compound & symmetry & functional & result \\
\hline
orthorhombic Co2FeGd2 & Immm, orthorhombic & r²SCAN & cobalt 3d occupation number per atom 7.8; Co 3d-band center vs. E_F (occupied states) -2.13 eV \\
orthorhombic SnNi5Sc12 & Immm, orthorhombic & r²SCAN & scandium 3d occupation number per atom 1.9; Sc 3d-band center vs. E_F (occupied states) -1.50 eV; nickel 3d occupation number per atom 8.9; Ni 3d-band center vs. E_F (occupied states) -2.30 eV; tin 5s occupation number per atom 1.4; Sn 5s-band center vs. E_F (occupied states) -7.91 eV \\
monoclinic Ba3GeN & C2/m, monoclinic & r2SCAN+rVV10 & barium 5p occupation number per atom 5.9; centroid of the occupied Ba 5p PDOS (E_VBM = 0) -13.90 eV; germanium 4s occupation number per atom 1.7; centroid of the occupied Ge 4s PDOS (E_VBM = 0) -7.54 eV; germanium 4p occupation number per atom 3.8; centroid of the occupied Ge 4p PDOS (E_VBM = 0) -1.32 eV \\
orthorhombic GaTlOSe & Pca21, orthorhombic & r2SCAN+rVV10 & thallium 6s occupation number per atom 1.8; centroid of the occupied Tl 6s PDOS (E_VBM = 0) -4.63 eV; thallium 6p occupation number per atom 1.0; centroid of the occupied Tl 6p PDOS (E_VBM = 0) -2.71 eV; gallium 4s occupation number per atom 0.7; centroid of the occupied Ga 4s PDOS (E_VBM = 0) -7.58 eV \\
rhombohedral BiTb3Li4S8 & R-3m, rhombohedral & r²SCAN & terbium 5d occupation number per atom 1.8; bismuth 6s occupation number per atom 2.0; centroid of the occupied Bi 6s PDOS (E_VBM = 0) -9.48 eV; bismuth 6p occupation number per atom 2.1; sulfur 3p occupation number per atom 4.9; centroid of the occupied S 3p PDOS (E_VBM = 0) -1.97 eV \\
triclinic C12H20AuF6N4Sb & P-1, triclinic & r2SCAN+rVV10 & antimony 5s occupation number per atom 0.6; centroid of the occupied Sb 5s PDOS (E_VBM = 0) -9.81 eV; antimony 5p occupation number per atom 0.8; centroid of the occupied Sb 5p PDOS (E_VBM = 0) -6.70 eV; carbon 2p occupation number per atom 2.9; centroid of the occupied C 2p PDOS (E_VBM = 0) -4.76 eV \\
trigonal rubidium indium molybdate & P-3m1, trigonal & r²SCAN & molybdenum 4d occupation number per atom 3.4; centroid of the occupied Mo 4d PDOS (E_VBM = 0) -3.25 eV; oxygen 2p occupation number per atom 4.8; centroid of the occupied O 2p PDOS (E_VBM = 0) -1.59 eV \\
tetragonal RhMoNb14 & P4/mmm, tetragonal & r²SCAN & niobium 4d occupation number per atom 4.2; Nb 4d-band center vs. E_F (occupied states) -1.76 eV; molybdenum 4d occupation number per atom 5.2; Mo 4d-band center vs. E_F (occupied states) -1.95 eV; rhodium 4d occupation number per atom 8.1; Rh 4d-band center vs. E_F (occupied states) -3.05 eV \\
trigonal Cs6Po2O & P-3m1, trigonal & r2SCAN+rVV10 & cesium 5p occupation number per atom 5.9; centroid of the occupied Cs 5p PDOS (E_VBM = 0) -8.77 eV; polonium 6p occupation number per atom 5.3; centroid of the occupied Po 6p PDOS (E_VBM = 0) -0.51 eV; oxygen 2p occupation number per atom 5.4; centroid of the occupied O 2p PDOS (E_VBM = 0) -0.22 eV \\
orthorhombic VRb3O2S2 & Fmm2, orthorhombic & r2SCAN+rVV10 & rubidium 4p occupation number per atom 6.0; centroid of the occupied Rb 4p PDOS (E_VBM = 0) -10.05 eV; vanadium 3d occupation number per atom 3.3; centroid of the occupied V 3d PDOS (E_VBM = 0) -2.97 eV; oxygen 2p occupation number per atom 4.8; centroid of the occupied O 2p PDOS (E_VBM = 0) -2.75 eV \\
orthorhombic Ga2Zn2Au7 & Imm2, orthorhombic & r²SCAN & gold 5d occupation number per atom 9.7; Au 5d-band center vs. E_F (occupied states) -4.90 eV; zinc 3d occupation number per atom 10; Zn 3d-band center vs. E_F (occupied states) -7.85 eV; gallium 4s occupation number per atom 1.4; Ga 4s-band center vs. E_F (occupied states) -6.99 eV \\
SrRh3Ga2 & P6/mmm & r²SCAN & rhodium 4d occupation number per atom 8.5; Rh 4d-band center vs. E_F (occupied states) -2.06 eV; gallium 4s occupation number per atom 1.2; Ga 4s-band center vs. E_F (occupied states) -6.83 eV; gallium 4p occupation number per atom 2.1; Ga 4p-band center vs. E_F (occupied states) -3.11 eV \\
triclinic manganese(III) carbonate & P-1, triclinic & r2SCAN+U & manganese 3d occupation number per atom 4.9; centroid of the occupied Mn 3d PDOS (E_VBM = 0) -3.55 eV; carbon 2p occupation number per atom 1.4; centroid of the occupied C 2p PDOS (E_VBM = 0) -6.54 eV; oxygen 2p occupation number per atom 4.8; centroid of the occupied O 2p PDOS (E_VBM = 0) -3.83 eV \\
Ta4Ru5Sn & P4/mmm & r²SCAN & tantalum 5d occupation number per atom 3.8; Ta 5d-band center vs. E_F (occupied states) -3.67 eV; ruthenium 4d occupation number per atom 7.4; Ru 4d-band center vs. E_F (occupied states) -3.53 eV; tin 5s occupation number per atom 1.2; Sn 5s-band center vs. E_F (occupied states) -9.34 eV \\
cubic InLaFr2Cl6 & Fm-3m, cubic & r2SCAN+rVV10 & lanthanum 5d occupation number per atom 1.6; lanthanum 4f occupation number per atom 0.2; centroid of the occupied La 4f PDOS (E_VBM = 0) -2.80 eV; indium 5s occupation number per atom 1.9; centroid of the occupied In 5s PDOS (E_VBM = 0) -2.10 eV; indium 5p occupation number per atom 0.8 \\
MgCoSn4 & P4/mmm & r²SCAN & cobalt 3d occupation number per atom 8.1; Co 3d-band center vs. E_F (occupied states) -1.48 eV; tin 5s occupation number per atom 1.5; Sn 5s-band center vs. E_F (occupied states) -7.24 eV; tin 5p occupation number per atom 2.8; Sn 5p-band center vs. E_F (occupied states) -3.25 eV \\
orthorhombic In3ScF6 & Fmmm, orthorhombic & r²SCAN & fluorine 2p occupation number per atom 5.6; centroid of the occupied F 2p PDOS (E_VBM = 0) -4.16 eV \\
triclinic C16H11AgF2N3O2P & P-1, triclinic & r2SCAN+rVV10 & oxygen 2p occupation number per atom 5.0; centroid of the occupied O 2p PDOS (E_VBM = 0) -3.23 eV; nitrogen 2p occupation number per atom 3.6; centroid of the occupied N 2p PDOS (E_VBM = 0) -4.65 eV; hydrogen 1s occupation number per atom 0.7; centroid of the occupied H 1s PDOS (E_VBM = 0) -6.44 eV \\
AuSbTe & C2/c & r2SCAN+rVV10 & tellurium 5s occupation number per atom 1.9; centroid of the occupied Te 5s PDOS (E_VBM = 0) -11.37 eV; tellurium 5p occupation number per atom 4.3; centroid of the occupied Te 5p PDOS (E_VBM = 0) -2.98 eV \\
orthorhombic GaAg5Pd2 & Pbam, orthorhombic & r²SCAN & palladium 4d occupation number per atom 9.4; Pd 4d-band center vs. E_F (occupied states) -2.83 eV; silver 4d occupation number per atom 9.8; Ag 4d-band center vs. E_F (occupied states) -4.82 eV; gallium 4s occupation number per atom 1.3; Ga 4s-band center vs. E_F (occupied states) -6.74 eV \\
triclinic HgAsF6Br & P1, triclinic & r2SCAN+rVV10 & mercury 5d occupation number per atom 9.9; centroid of the occupied Hg 5d PDOS (E_VBM = 0) -4.92 eV; arsenic 4s occupation number per atom 0.6; centroid of the occupied As 4s PDOS (E_VBM = 0) -10.05 eV; arsenic 4p occupation number per atom 0.9; centroid of the occupied As 4p PDOS (E_VBM = 0) -6.31 eV \\
CsSbO3 & R-3 & r2SCAN+rVV10 & oxygen 2p occupation number per atom 5.1; centroid of the occupied O 2p PDOS (E_VBM = 0) -1.64 eV \\
Rb2Pu2O7 & P21/c & r2SCAN+U & oxygen 2p occupation number per atom 4.5; centroid of the occupied O 2p PDOS (E_VBM = 0) -2.68 eV \\
orthorhombic GaCo2YSr2O7 & Ima2, orthorhombic & r2SCAN+U & gallium 4p occupation number per atom 0.8; centroid of the occupied Ga 4p PDOS (E_VBM = 0) -4.54 eV; oxygen 2p occupation number per atom 5.2; centroid of the occupied O 2p PDOS (E_VBM = 0) -3.31 eV \\